Simulation summary

Within DFT-HSE06, CuRuMg2 (P4/mmm) (+3% isotropic strain within the (110) plane) is found to have a density of states within about 0.2 eV of the Fermi level of 0.318 states/eV per atom, a mean Fermi velocity of 5.777 10⁵ m/s, an energy relative to the unstrained cell of 14.64 meV/atom and a mean in-plane stress, positive in tension of 5.122 GPa.
In3Ti2Hf3 (Immm) (shear strain of +2.4% between the [001] and [100] directions) was studied in N12, where its density of states within about 0.2 eV of the Fermi level equals 0.842 states/eV per atom.
Within DFT-PBEsol, AlV3 (Cmcm) (remark: doubtful: the average over energy may be far from the value at the Fermi level itself, and can even change the other way) is found to have a density of states within about 0.2 eV of the Fermi level of 0.755 states/eV per atom.
Within DFT-r2SCAN, NbAuIn (P63/mmc) is found to have a density of states within about 0.2 eV of the Fermi level of 0.858 states/eV per atom, a shear modulus (Hill average) of 44.33 GPa, a Young's modulus (Hill average) of 121.1 GPa, an elastic constant C11 of 216.1 GPa, an elastic constant C12 of 164.3 GPa and an elastic constant C13 of 93.59 GPa.
Within optB88-vdW, ordered In0.5Al0.5S (R-3m) is found to have a density of states within about 0.2 eV of the Fermi level of 0.064 states/eV per atom, a shear modulus (Hill average) of 26.60 GPa, a Young's modulus (Hill average) of 69.08 GPa, an elastic constant C11 of 106.5 GPa, an elastic constant C12 of 33.03 GPa and an elastic constant C13 of 31.14 GPa.
Mo3Cr4 (C2/m) (+2.25% isotropic strain within the (001) plane) was studied in DFT-r2SCAN, where its density of states within about 0.2 eV of the Fermi level equals 0.707 states/eV per atom, its energy relative to the unstrained cell equals 18.88 meV/atom and its mean in-plane stress, positive in tension equals 9.846 GPa.
Within HSE12s, Ru8W (I4/mmm) (shear strain of +4.5% between the [001] and [110] directions) is found to have a density of states within about 0.2 eV of the Fermi level of 0.894 states/eV per atom.
Within MN15-L, NiCoTi2Si2 (R3m) is found to have a density of states within about 0.2 eV of the Fermi level of 0.619 states/eV per atom.
Within DFT-r2SCAN, PbZn4Cu5 (P4/mmm) is found to have a density of states within about 0.2 eV of the Fermi level of 0.272 states/eV per atom.
Within M11-L, TaMoTiC3 (P3m1) (-3% uniaxial deformation along [0001], cell otherwise fixed) is found to have a density of states within about 0.2 eV of the Fermi level of 0.408 states/eV per atom.
Within DFT-r2SCAN, MgLaNi2In2 (P-3m1) is found to have a density of states within about 0.2 eV of the Fermi level of 0.737 states/eV per atom.
AlZnCuBa (R3m) was studied in WC, where its density of states within about 0.2 eV of the Fermi level equals 0.586 states/eV per atom and its mean Fermi velocity equals 4.656 10⁵ m/s.
OsCr8 (I4/mmm) was studied in DFT (LDA), where its density of states within about 0.2 eV of the Fermi level equals 1.013 states/eV per atom.
Within DFT-PBEsol, Ni2Sc3Mg (P4/mmm) is found to have a density of states within about 0.2 eV of the Fermi level of 0.787 states/eV per atom.
Within TPSS, IrLaMgGe2 (I-4m2) (ε_[001] = +1.2%, uniaxial) is found to have a density of states within about 0.2 eV of the Fermi level of 0.462 states/eV per atom, an energy relative to the unstrained cell of 1.161 meV/atom and a uniaxial stress, positive in tension of 1.583 GPa.
Within DFT (LDA), Ta2MoOs (Fm-3m) (+4.5% biaxial strain in the (111) plane, other dimensions held) is found to have a density of states within about 0.2 eV of the Fermi level of 0.280 states/eV per atom and a mean Fermi velocity of 4.484 10⁵ m/s.
NiAs-type IrSn (P63/mmc) was studied in DFT (LDA), where its density of states within about 0.2 eV of the Fermi level equals 0.382 states/eV per atom and its mean Fermi velocity equals 7.932 10⁵ m/s.
SnRuLa3 (Pm-3m) (at 2 GPa) was studied in DFT-HSE06, where its density of states within about 0.2 eV of the Fermi level equals 0.374 states/eV per atom.
CoNi2Zn (P4mm) was studied in PBEsol+SOC, where its density of states within about 0.2 eV of the Fermi level equals 0.898 states/eV per atom, its largest spin moment on one atom equals 1.455 μB and its largest orbital moment on one atom, in size equals 0.068 μB.
Within DFT-r2SCAN, CuAg2La2 (C2/m) is found to have a density of states within about 0.2 eV of the Fermi level of 0.764 states/eV per atom.
AlMo2Ni3 (P4/mmm) was studied in WC, where its density of states within about 0.2 eV of the Fermi level equals 0.834 states/eV per atom.
GaIrSrO6 (P312) was studied in DFT-r2SCAN (remark: doubtful: the average over energy may be far from the value at the Fermi level itself, and can even change the other way), where its density of states within about 0.2 eV of the Fermi level equals 0.702 states/eV per atom.
Within DFT-PBEsol, Y4PtAl3 (Pmm2) (-1.5% biaxial strain in the (010) plane) is found to have a density of states within about 0.2 eV of the Fermi level of 0.846 states/eV per atom, an energy relative to the unstrained cell of 4.015 meV/atom and a mean in-plane stress, positive in tension of -1.842 GPa.
Within LDA+SOC, Ni3Pd2Mn2 (C2/m) is found to have a density of states within about 0.2 eV of the Fermi level of 1.228 states/eV per atom, a largest spin moment on one atom of 3.296 μB and a largest orbital moment on one atom, in size of 0.046 μB.